Calculated properties

Within r2SCAN, the (010) surface plane of orthorhombic KLi₂BO₃ in No. 62 (outermost layer Li, subsurface O, from the bulk band edges) is found to have an E_vac − E_VBM of 5.05 eV. Within HSE06, the (100) surface plane of tetragonal Na₂TiGeO₅ in No. 129 (outermost layer half a layer of Na, subsurface O, from the bulk band edges) is found to have an E_vac − E_VBM of 6.90 eV. The (100) surface plane of monoclinic Rb₂WO₄ in No. 12 (outermost layer Rb, subsurface O, from the bulk band edges) was studied in r2SCAN, where its E_vac − E_VBM equals 4.95 eV. The (110) surface plane of stannite CuZn₂GaS₄ (outermost layer CuGaS₂, subsurface Zn₂S₂, from the bulk band edges) was studied in r2SCAN, where its E_vac − E_VBM equals 5.56 eV. The (102) surface plane of tetragonal ZnNi(CN)₄ in No. 132 (outermost layer N (out of CN), subsurface C (out of CN) and CN, from the bulk band edges) was studied in HSE06, where its E_vac − E_VBM equals 8.07 eV. The (20-1) surface of Sr2FeRuO6 in C2/m (ending in half a plane of Fe over SrO2, from the bulk band edges) was studied in HSE06, where its E_vac − E_VBM equals 4.87 eV. Within r²SCAN+rVV10, the (10-11) surface of Sr2CaBi2 in P-3m1 (ending in Sr over Bi, from the bulk band edges) is found to have an E_vac − E_VBM of 2.66 eV. The (110) surface plane of cubic ordered GaSb₀.₇₅As₀.₂₅ in No. 215 (outermost layer Ga₂SbAs, subsurface Ga₂Sb₂, from the bulk band edges) was studied in r²SCAN+rVV10, where its E_vac − E_VBM equals 4.68 eV.